[r2SCAN+rVV10//rev-vdW-DF2] bond-breaking step CH3OH* → CH3O* + hydrogen adatom on iridium (111) with a preadsorbed CH2CHCH2 density of 2.9 nm⁻², cell cross-section 1.03 nm^2 (remark: the same calculation in rev-vdW-DF2 missed its lab check on clean surfaces' barriers): forward activation barrier from the adsorbed reactant = 0.48 eV, Ea of the reverse step, with the products adsorbed apart as the reference = 0.73 eV